Calculated properties

| Crystal | Symmetry | System | Functional | Remark | Electron effective mass [m_e] |
|---|---|---|---|---|---|
| Cs2NaLi2Br5 | P1 | +1.5% uniaxial strain along [100] | r2SCAN | doubtful: the cell's symmetry or starting geometry may have kept it from a lower structure | 0.39 |
| Cd5OSe4 | I-4m2 | - | PBEsol | doubtful: the gap is so narrow that the bands may be inverted | 0.03 |